First-principles data

Bi1 Ga5 Ge2 (space group No. 1) by DFT (r2SCAN) → net magnetic moment μ 0.0 Bohr magnetons per atom
Cu2 Mo2 S5 (space group No. 12) by r2SCAN+rVV10 → net magnetic moment μ 0.0 Bohr magnetons per atom
Ag1 Co2 In1 Te6 (space group No. 1) by r2SCAN+rVV10 (remark: the magnetic order is undecided) → net magnetic moment μ 0.1 Bohr magnetons per atom
Nb1 Sb1 Se4 (space group No. 2) by r2SCAN+rVV10 → net magnetic moment μ 0.0 Bohr magnetons per atom